First-principles data

Compound & Space group & Method & Remark & Result \\
\hline
V2CrFe & Fm-3m & PBEsol & - & density of states within about 0.2 eV of the Fermi energy 0.506 states/eV per atom; ⟨v$_{F}$⟩ 2.805 10⁵ m/s \\
BaSe$_{2}$S & Cc, No. 9 & LDA & doubtful: it relaxed to a cell whose proportions differ from the given one's by over 8%; without LO-TO splitting & highest-frequency Γ mode without LO–TO splitting 287 cm⁻¹ \\
SnGe3O6 & R3 & SCAN+rVV10 & - & mean atomic volume 14.1 Å^3/atom \\
strontium telluride (SrTe) & R3m, No. 160 & PET-MAD-S 1.6 (machine-learned potential) & - & mean atomic volume 37.9 Å^3/atom \\
PtRu & R$\bar{3}$m, No. 166 & r2SCAN & - & electrical resistivity at 300 K 12.9 uOhm cm \\
Zn$_{2}$Ga$_{3}$InO$_{8}$ & R$\bar{3}$m, No. 166 & HSE06 & - & computed minimum direct band gap 3.852 eV \\
MgLiTe$_{2}$ & Amm2, No. 38 & WC & - & density of states within about 0.2 eV of the Fermi energy 0.433 states/eV per atom; ⟨v$_{F}$⟩ 6.402 10⁵ m/s \\
Ni$_{2}$ZnSb & Fm$\bar{3}$m, No. 225 & r2SCAN & - & volumetric mass density 9.284 g/cc; mean distance to the closest neighbouring atom 2.606 Å; a-axis length 6.017 Å; ⟨d$_{NN}$⟩ (Zn site, 8-fold coordination) 2.606 Å \\